Calculated properties

GGA-PBEsol gives cubic SrCaOsH6 (F-43m) an enthalpy of formation of -0.63 eV/atom.